PBEsol on r2SCAN+rVV10 geometries run on shorted metal-ferroelectric-metal structure of Pca2_1 ZrO2(001) with N-terminated VN(111) as top and bottom electrodes, abrupt monodomain MFM stack, ferroelectric of 8 cation layers, rs-VN strained to its lattice, P with respect to cubic fluorite (remark: not checked against measurements; the electrode is strained by up to 5.0%; an electrode reconstructed) finished: E_⊥ in the film (normal to the film plane, negative if opposing P) = 2.6 MV/cm
r2SCAN+rVV10 run on OH-terminated wz-CoO(0001), 5.7 bridge-bonded OH per nm², a model for cobalt's native oxide, reaction O-H* + Hf(NEtMe)4 → O-Hf(NEtMe)3* + HNEtMe (Hf(NEtMe)4 = tetrakis(ethylmethylamido)hafnium), 1.40 nm² supercell (remark: this method missed its lab check on barriers; includes a rearrangement of the surface) finished: activation energy from the adsorbed state = 0.26 eV
HSE06 ΔSCF on r2SCAN+rVV10 geometries run on gaseous tris(acetylacetonato)cobalt (Co(acac)3), Co atom (bonded to 6 O), free gas-phase molecule (remark: functionals disagree widely; less sure for a transition metal in a compound) finished: core-level Co 2p3/2 binding-energy shift (relative to Co bonded to 7 C in gaseous CoCp(CO)2) = 1.40 eV
hybrid DFT (HSE06) run on sinoite (Si2N2O), copper-for-silicon substitution (Cu_Si), charge 0, spin 3/2, about C1 symmetry, nucleus: Si with 1 O at 1.62 Å and 3 N at 1.71 to 1.73 Å, 3.16 Å from the atom with the most spin (remark: the isotropic part lacks core polarization) finished: A_iso(²⁹Si) = 6.92 MHz, A_dip(²⁹Si) (A∥ = A_iso + 2A_dip) = -0.34 MHz
rev-vdW-DF2 run on cyclo[CCCHCHCH]* on Al/Ir-terminated IrAl(110) (remark: this method missed its lab check) finished: E_form using CH4 gas and H2 gas as references = 6.01 eV
HSE06 on r2SCAN geometries run on amorphous In-Ga-Zn oxide (In:Ga:Zn = 1:1:4), O atom (bonded to 1 Ga and 3 Zn at 1.86 to 2.09 Å), defect-free, quenched sample 4 (remark: such values missed their lab check; a learned potential made the glass) finished: ¹⁷O NMR quadrupolar coupling parameter C_Q = -3.27 MHz
r2SCAN-D4//ωB97X-D3(BJ) run on vapor-phase conversion of Ni(acac)2 and AlH3 into NiH(acac) and AlH2(acac) via exchange of ligands, acac: acetylacetonate (remark: not checked against measurements; a ground state's spin is unsure) finished: enthalpy of reaction at 298 K = -90.7 kJ mol⁻¹
r2SCAN (VASP) run on Si (space group Fd-3m, cubic), interstitial Ar at the (111) extrinsic stacking fault, defect charge of 0 (remark: not checked against measurements) finished: segregation energy at the most favorable site in or next to the fault (negative if bound) = -1.728 eV
transition-state theory on optB88-vdW//r2SCAN+rVV10 run on amorphous HfO2 with 6.7 OH per 100 Å² of surface, reaction O-H* + benzaldehyde → O-(benzaldehyde·H)*, at a gas pressure of 10 Pa, in a 1.19 nm² simulation cell (remark: r2SCAN+rVV10 missed its lab check on sticking probabilities; one patch of a glass that a learned potential made; the product can fall back, so it assumes a further step that takes 1 s; with estimated vibrations) finished: log10(r_net / s⁻¹) per site at 150 °C, competing reactions neglected = -9.4, log10(r_net / s⁻¹) per site at 250 °C, competing reactions neglected = -9.1, log10(r_net / s⁻¹) per site at 350 °C, competing reactions neglected = -10.0, log10(r_net / s⁻¹) per site at 450 °C, competing reactions neglected = -10.6
PBE0-D3(BJ)//ωB97X-D3(BJ) run on gas-phase reaction Al(CH3)3 + HOSiH2OSiH2OH → Al(OSiH2OSiH2OH)(CH3)2 + CH4, second reactant: a molecular model of a pair of neighbouring silanols; surface modeled: silica (remark: not checked against measurements; the new group bends back onto the metal, which a surface may not allow) finished: enthalpy of reaction at 298 K = -222.2 kJ mol⁻¹
r2SCAN+rVV10 run on H2O adsorbed on amorphous SiO2 (OSiMe3: 2.1 nm⁻², OH: 2.1 nm⁻²), 0.69 intact molecules per nm² (remark: distant slab atoms move, so it may depend on the cell's size; one small patch, and a learned potential made the glass; the surface is metastable, as it has a lower form) finished: net Bader charge of the adsorbate = 0.02 e, adsorption-induced vacuum level shift = -0.08 eV
DFT (r2SCAN) run on amorphous Ga2O3, Ga atom (bonded to 4 O; 2.58 Å from the defect) at an O vacancy holding one H (charge +1; as H on metal; the missing O was bonded to 3 Ga; nearest metals Ga at 1.7 Å, Ga at 2.5 Å, Ga at 2.6 Å, Ga at 3.6 Å and Ga at 3.6 Å) (remark: such values missed their lab check; a learned potential made the glass; includes a lasting rearrangement of the glass) finished: C_Q(⁷¹Ga) = 17.4 MHz, asymmetry parameter η of the electric field gradient tensor = 0.40
harmonic transition-state theory on optB88-vdW//rev-vdW-DF2 run on reaction Mo(OH)* + H* → Mo* + H2O* on Mo/N-terminated β-Mo2N(001) (remark: the same calculation in rev-vdW-DF2 missed its lab check on barriers; the saddle is only one stage's, and another may be higher; a much lower path may exist; DFT didn't follow the whole path) finished: log10 of the forward rate constant in site⁻¹ s⁻¹ at 200 °C and unit coverages = -10.2, log10 of the forward rate constant in site⁻¹ s⁻¹ at 300 °C and unit coverages = -6.4, log10 of the forward rate constant in site⁻¹ s⁻¹ at 400 °C and unit coverages = -3.7, log10(k_rev/s⁻¹) at 300 °C, per site at unit coverages = 6.8
vdW-DF2 run on iPrOH adsorbed on bare Cu(111), coverage 1.14 per nm², intact (remark: the same calculation in r2SCAN+rVV10 missed its lab check) finished: ΔE_ads (negative means binding) = -0.43 eV
rev-vdW-DF2 run on MoO2I2 adsorbed on Mo(321) finished: shortest Mo-Mo bond length at the adsorbate/surface interface = 2.59 angstrom, d(I_ads–Mo_surf), shortest = 2.82 angstrom, d(O_ads–Mo_surf), shortest = 1.98 angstrom, longest Mo-I bond length in the adsorbate = 3.11 angstrom, longest Mo-O bond length in the adsorbate = 2.12 angstrom
HSE06 on r2SCAN geometries run on In2O3 in the amorphous state, In atom (bonded to 5 O; 3.58 Å from the defect) at an O vacancy holding two H (charge +2; as one H on metal and a hydroxyl; the missing O was bonded to 4 In; nearest metals In at 2.1 Å, In at 2.5 Å, In at 2.8 Å, In at 2.9 Å and In at 3.5 Å) (remark: such values missed their lab check, which had only other elements; a learned potential made the glass; the sign means little, as η is near 1) finished: nuclear quadrupole interaction constant C_Q(¹¹⁵In) = 173 MHz
PBE0-D3(BJ)//ωB97X-D3(BJ) run on gaseous Rh(O2CH)3, name: tris(formato)rhodium (remark: not checked against measurements) finished: vertical ionization energy = 9.54 eV, ionization energy (adiabatic) = 9.40 eV, electron affinity at the fixed neutral geometry = 0.80 eV, electron affinity E(optimized neutral) − E(optimized anion) = 2.44 eV, anion VDE = 4.00 eV
RPBE on r2SCAN geometries run on an extra In atom in amorphous WN, relaxed from the largest voids, mean over sites (remark: not checked against measurements; a learned potential made the glass; the glass settled further at some sites) finished: solution energy with respect to elemental bulk In = 2.18 eV
PBEsol (partly with r2SCAN force constants) + T-matrix and Boltzmann transport run on zincblende InAs, hydrogen interstitial defect (H_i), 1E20 defects/cc, defect charge +1, free-carrier scattering off (remark: the same calculation in r2SCAN missed its lab check on dopants that give free carriers; the defect's scattering is probably a little low; the host's gap nearly or wholly closes in this functional; rough, as an atom is too loosely held to be harmonic) finished: average phonon-defect relaxation rate 1/τ at 0.5 THz, force-constant change only = 0.73 ns⁻¹, average phonon-defect relaxation rate 1/τ at 1 THz, force-constant change only = 87 ns⁻¹, average phonon-defect relaxation rate 1/τ at 1.5 THz, force-constant change only = 39 ns⁻¹, average phonon-defect relaxation rate 1/τ at 2 THz, force-constant change only = 34 ns⁻¹
ωB97M-V//ωB97X-D3(BJ) run on PH3⁺ + Au dissociation channel of gaseous Au(PH3)⁺ (remark: not checked against measurements) finished: energy change on dissociation at 0 K = 4.14 eV
transition-state theory on optB88-vdW//r2SCAN+rVV10 run on amorphous Si3N4 with 4.3 NH2 and 4.3 NH per nm², reaction N-H* + SiCl4 → N-SiCl3* + HCl, 1.16 nm² cell, gas at 10 Pa (remark: not checked against measurements; its edge-sharing tetrahedra may be unusually reactive; one patch of a glass that a learned potential made; the adsorbed by-product has given its proton to another atom; the slab has a lower form) finished: Arrhenius activation energy of the gaseous product's desorption step, 250 °C = 1.15 eV, log10 k in s⁻¹ for the product desorption step at 250 °C = 5.1
hybrid DFT (HSE06) run on oxygen vacancy near the a-Al2O3/a-InGaZn4O7 interface, 1.0 Å deep in the a-InGaZn4O7 layer measured from interface 1, bonded to 1 Al, 2 Ga and 1 Zn (remark: one site in one model; not converged with the cell's size; a lower structure may be missing; this method missed its lab check) finished: effective correlation energy U (negative for negative-U behavior), charge state +1 = -1.33 eV
rev-vdW-DF2 run on BBr2 adsorbed on W(110) (remark: some starts fell apart, so it may be short-lived) finished: d(Br_ads–W_surf), shortest = 2.78 angstrom, d(B_ads–W_surf), shortest = 2.23 angstrom, longest Br-B bond length in the adsorbate = 2.09 angstrom
PBEsol on r2SCAN geometries run on NiSi (space group Pnma, orthorhombic), yttrium-for-silicon substitution (Y_Si), element-rich limits at μ_i = μ_i(pure element) or where a vacancy formation energy reaches zero, other compounds neglected (remark: not checked against measurements) finished: solution energy of Y under Ni-rich conditions, relative to bulk Y = 0.20 eV, solution energy of Y under Si-rich conditions, relative to bulk Y = 1.38 eV